With r²SCAN, we obtain for Zr5CuZn4 [P4/mmm] a real part of the dielectric constant at a wavelength of 633 nm of 4.5 and an absorptive part ε_2 of the complex permittivity for 633 nm light of 26.

Calculations on La5Ir2Pt2 [Cmce, No. 64] with r²SCAN yield a real part of the dielectric constant at a wavelength of 633 nm of -2.6 and an absorptive part ε_2 of the complex permittivity for 633 nm light of 19.

Calculations on CmNi2Pt3 [P6/mmm, No. 191] with r²SCAN yield a real part of the dielectric constant at a wavelength of 633 nm of -8.4 and an absorptive part ε_2 of the complex permittivity for 633 nm light of 20.

With r²SCAN, we obtain for NiPdB [P21/m] a real part of the dielectric constant at a wavelength of 633 nm of -1.5 and an absorptive part ε_2 of the complex permittivity for 633 nm light of 20.